{"compound": "TiOF", "space_group": "P21/c, #14", "method": "r²SCAN+D4", "calculated bandgap [eV]": 0.0}